Calculated properties

DFT-HSE06 predicts that interstitial H in amorphous InGaZnO4 (cooled at 3 K/ps) (mean over 4 sites with 2 In + 1 Zn around the hydroxyl's O) (remark: a learned potential made the glass; not checked against measurements) has a lowest one-hop O–O proton transfer barrier, q = +1 of 0.58 eV.